First-principles data

SevenNet-l3i5 (machine-learned potential) run on ZrLuSbO6 in P312, in the LaZrSbO6 lattice finished: elastic constant C44 = 35.00 GPa, Poisson's ratio (Hill average) = 0.270, longitudinal speed of sound in a polycrystal = 4.973 km/s, transverse speed of sound in a polycrystal = 2.793 km/s, elastic Debye temperature = 376.0 K
MACE-MPA-0 (machine-learned potential) run on Ba2CuO2Cl2 in I4/mmm finished: elastic constant C44 = 17.55 GPa, Poisson's ratio (Hill average) = 0.243, longitudinal speed of sound in a polycrystal = 3.710 km/s, transverse speed of sound in a polycrystal = 2.162 km/s, elastic Debye temperature = 256.1 K
PET-OMat-S (machine-learned potential) run on Hf2Cr2C3 in R3m finished: elastic constant C44 = 58.46 GPa, Poisson's ratio (Hill average) = 0.330, longitudinal speed of sound in a polycrystal = 5.425 km/s, transverse speed of sound in a polycrystal = 2.731 km/s, elastic Debye temperature = 403.0 K
PET-OMat-S (machine-learned potential) run on AuBaP in P-6m2 finished: elastic constant C44 = 26.43 GPa, Poisson's ratio (Hill average) = 0.286, longitudinal speed of sound in a polycrystal = 3.661 km/s, transverse speed of sound in a polycrystal = 2.004 km/s, elastic Debye temperature = 223.3 K
rVV10 run on Sn2PbS3 in I4/mmm, on the lattice of Sn2HgS3 finished: elastic constant C44 = 16.22 GPa, Poisson's ratio (Hill average) = 0.305
PET-MAD-S 1.6 (machine-learned potential) run on Na2Cu2CaBi2 in R-3m finished: elastic constant C44 = 19.31 GPa, Poisson's ratio (Hill average) = 0.221, longitudinal speed of sound in a polycrystal = 3.295 km/s, transverse speed of sound in a polycrystal = 1.973 km/s, elastic Debye temperature = 222.7 K
PET-OMat-S (machine-learned potential) run on Hf3V3GeSi2 in P-62m finished: elastic constant C44 = 55.90 GPa, Poisson's ratio (Hill average) = 0.343, longitudinal speed of sound in a polycrystal = 4.860 km/s, transverse speed of sound in a polycrystal = 2.374 km/s, elastic Debye temperature = 309.9 K
PET-OMat-S (machine-learned potential) run on Zr4Ti3Al5V4 in I4mm finished: elastic constant C44 = 72.65 GPa, Poisson's ratio (Hill average) = 0.316, longitudinal speed of sound in a polycrystal = 5.794 km/s, transverse speed of sound in a polycrystal = 3.007 km/s, elastic Debye temperature = 388.1 K
SevenNet-0 (machine-learned potential) run on Zn2GeSiP4 in I-4 finished: elastic constant C44 = 29.00 GPa, Poisson's ratio (Hill average) = 0.354, longitudinal speed of sound in a polycrystal = 5.224 km/s, transverse speed of sound in a polycrystal = 2.484 km/s, elastic Debye temperature = 306.8 K
EAM (force field) run on W2Cu5Pt7Au2 in I-42m finished: elastic constant C44 = 86.85 GPa, Poisson's ratio (Hill average) = 0.383, longitudinal speed of sound in a polycrystal = 4.017 km/s, transverse speed of sound in a polycrystal = 1.748 km/s, elastic Debye temperature = 242.0 K
SevenNet-0+D3(BJ) (machine-learned potential) run on NbKRb2O4 in I-42m finished: elastic constant C44 = 6.07 GPa, Poisson's ratio (Hill average) = 0.398, longitudinal speed of sound in a polycrystal = 3.486 km/s, transverse speed of sound in a polycrystal = 1.436 km/s, elastic Debye temperature = 169.6 K
PET-MAD-S 1.6 (machine-learned potential) run on Ag2CaLi2As2 in R-3m finished: elastic constant C44 = 20.25 GPa, Poisson's ratio (Hill average) = 0.264, longitudinal speed of sound in a polycrystal = 4.068 km/s, transverse speed of sound in a polycrystal = 2.305 km/s, elastic Debye temperature = 287.0 K
SevenNet-0 (machine-learned potential) run on Cd2AlBiO6 in R3 finished: elastic constant C44 = 55.18 GPa, Poisson's ratio (Hill average) = 0.305, longitudinal speed of sound in a polycrystal = 5.147 km/s, transverse speed of sound in a polycrystal = 2.724 km/s, elastic Debye temperature = 393.0 K
PET-OMat-S (machine-learned potential) run on Co5Nb3Ti2 in P4/mmm finished: elastic constant C44 = 69.07 GPa, Poisson's ratio (Hill average) = 0.357, longitudinal speed of sound in a polycrystal = 5.652 km/s, transverse speed of sound in a polycrystal = 2.665 km/s, elastic Debye temperature = 372.9 K
SevenNet-l3i5 (machine-learned potential) run on Ga2Pt2ScSr in P-3m1 finished: elastic constant C44 = 15.02 GPa, Poisson's ratio (Hill average) = 0.416, longitudinal speed of sound in a polycrystal = 3.442 km/s, transverse speed of sound in a polycrystal = 1.307 km/s, elastic Debye temperature = 159.5 K
PET-OMat-S (machine-learned potential) run on Sn3FeSr in I4mm finished: elastic constant C44 = 14.92 GPa, Poisson's ratio (Hill average) = 0.328, longitudinal speed of sound in a polycrystal = 3.579 km/s, transverse speed of sound in a polycrystal = 1.812 km/s, elastic Debye temperature = 205.0 K
SevenNet-0 (machine-learned potential) run on Cu4NiIr5 in P3m1 finished: elastic constant C44 = 50.02 GPa, Poisson's ratio (Hill average) = 0.381, longitudinal speed of sound in a polycrystal = 4.371 km/s, transverse speed of sound in a polycrystal = 1.915 km/s, elastic Debye temperature = 271.2 K
MACE-MPA-0 (machine-learned potential) run on Co2V2Y in I4/mmm (remark: doubtful: it relaxed to a cell whose proportions differ from the given one's by over 8%) finished: elastic constant C44 = 41.02 GPa, Poisson's ratio (Hill average) = 0.331, longitudinal speed of sound in a polycrystal = 4.297 km/s, transverse speed of sound in a polycrystal = 2.162 km/s, elastic Debye temperature = 288.1 K
DFT (r2SCAN) run on ZnPtTaLi in F-43m finished: elastic constant C44 = 131.8 GPa, Poisson's ratio (Hill average) = 0.300, longitudinal speed of sound in a polycrystal = 4.654 km/s, transverse speed of sound in a polycrystal = 2.488 km/s, elastic Debye temperature = 339.9 K
hybrid DFT (HSE06) run on Ta2Mn2CSi2 in I4/mmm (remark: doubtful) finished: elastic constant C44 = 69.72 GPa, Poisson's ratio (Hill average) = 0.232, longitudinal speed of sound in a polycrystal = 5.644 km/s, transverse speed of sound in a polycrystal = 3.335 km/s, elastic Debye temperature = 458.8 K
rev-vdW-DF2 run on WOCl4 in I4 finished: elastic constant C44 = 10.46 GPa, Poisson's ratio (Hill average) = 0.224
MACE-MPA-0 (machine-learned potential) run on Ta4BaO6 in P4/mmm finished: elastic constant C44 = 84.03 GPa, Poisson's ratio (Hill average) = 0.314, longitudinal speed of sound in a polycrystal = 5.291 km/s, transverse speed of sound in a polycrystal = 2.756 km/s, elastic Debye temperature = 385.7 K
PET-OMat-S (machine-learned potential) run on FeTa2Si2 in P4/mbm finished: elastic constant C44 = 122.5 GPa, Poisson's ratio (Hill average) = 0.267, longitudinal speed of sound in a polycrystal = 5.681 km/s, transverse speed of sound in a polycrystal = 3.203 km/s, elastic Debye temperature = 437.1 K
SevenNet-0 (machine-learned potential) run on TlInF6 in R-3 finished: elastic constant C44 = 26.97 GPa, Poisson's ratio (Hill average) = 0.180, longitudinal speed of sound in a polycrystal = 2.709 km/s, transverse speed of sound in a polycrystal = 1.693 km/s, elastic Debye temperature = 217.5 K